compound & case & theory & remark & result \\
\hline
Ge_Si in the vicinity of the SiO$_{2}$/Si$_{3}$N$_{4}$ heterointerface & site with 1 N and 3 O neighbors in amorphous SiO$_{2}$, 0.9 Å away from interface 2 & hybrid DFT (HSE06) & one site in one model; this method missed its lab check & E$_{t}$ − E$_{v}$ (0/-2), a-Si$_{3}$N$_{4}$ 3.21 eV; E$_{CBM}$(a-Si$_{3}$N$_{4}$) − ε(0/-2) 1.23 eV; E$_{t}$ − E$_{v}$ (0/-2), a-SiO$_{2}$ 5.55 eV; E$_{CBM}$(a-SiO$_{2}$) − ε(0/-2) 1.93 eV \\
Al vacancy near the Si$_{3}$N$_{4}$/polar-Al$_{0.25}$Ga$_{0.75}$N interfaces & Al$_{0.25}$Ga$_{0.75}$N side of interface 2, the N-face (000-1) of Al$_{0.25}$Ga$_{0.75}$N facing Si$_{3}$N$_{4}$, 1.4 Å in, 4 N neighbours & hybrid DFT (HSE06) & one site in one model; a metastable level; includes a wider rearrangement of the stack; this method missed its lab check & E$_{t}$ − E$_{v}$ (+2/+1), a-Si$_{3}$N$_{4}$ 0.75 eV; E$_{CBM}$(a-Si$_{3}$N$_{4}$) − ε(+2/+1) 3.69 eV \\
H_i near the a-Al$_{2}$O$_{3}$/a-Si$_{3}$N$_{4}$ interface & 1.1 Å from interface 2 in a-Si$_{3}$N$_{4}$, bonded to 1 O for q = +1 and to 1 Al + 1 Si for q = -1 & DFT (r2SCAN) & one site in one model; a metastable level in HSE06; its depth differs with its charge; the same calculation in HSE06 missed its lab check & E$_{t}$ − E$_{v}$ (+1/0), a-Si$_{3}$N$_{4}$ 1.56 eV \\